Zn2MgP2 (P-3m1) by HSE06 (remark: doubtful: it includes the strain energy of another functional's geometry) → formation energy per atom -0.47 eV/atom
Zr3CuN (Pmmm) by HSE06 (remark: without LO-TO splitting) → top zone-centre optical mode 602 cm⁻¹